First-principles data

Task: estimate the LAK on r2SCAN geometries result for an In atom (neighbours O at 2.06, 2.06 and 2.11 Å; H at 2.32 Å; nearest metal Ga at 2.72 Å; 2.11 Å from the defect) with the most spin in its sphere at an O vacancy holding one H (charge 0; as H on metal; the missing O was bonded to 2 In and 1 Ga; nearest metals In at 2.0 Å, In at 2.1 Å, Ga at 2.2 Å, Ga at 3.4 Å and In at 3.5 Å) in amorphous InGaZnO4 (cooled at 270 K/ps) (remark: not checked against measurements; a learned potential made the glass; the structure isn't a minimum in HSE06; the isotropic part lacks core polarization; this form is never the stable one in HSE06).
Answer: ¹¹⁵In isotropic hyperfine coupling constant 3001 MHz, ¹¹⁵In A-tensor principal value (smallest by absolute value) 2905 MHz, principal hyperfine parameter Aii of ¹¹⁵In (second largest in magnitude) 2912 MHz and ¹¹⁵In A-tensor principal value (largest by absolute value) 3187 MHz

Task: estimate the HSE06 on r2SCAN geometries result for an In atom (neighbours O at 2.08, 2.16, 2.20 and 2.44 Å; nearest metal Ga at 3.06 Å; 2.11 Å from the defect) with the most spin in its sphere at an O vacancy holding one H (charge 0; as H on metal; the missing O was bonded to 1 In and 2 Ga; nearest metals Ga at 1.7 Å, In at 2.1 Å, Ga at 2.4 Å, In at 3.0 Å and Ga at 3.6 Å) in In-Ga-O in the amorphous phase (In:Ga at. ratio 1:2) (remark: not checked against measurements; a learned potential made the glass; it may ionize in a larger cell; this method's Ga and In couplings were 30 to 70% too small in two measured radicals; the isotropic part lacks core polarization; this form is never the stable one in HSE06).
Answer: ¹¹⁵In isotropic hyperfine coupling constant 6165 MHz, ¹¹⁵In A-tensor principal value (smallest by absolute value) 6085 MHz, principal hyperfine parameter Aii of ¹¹⁵In (second largest in magnitude) 6091 MHz and ¹¹⁵In A-tensor principal value (largest by absolute value) 6319 MHz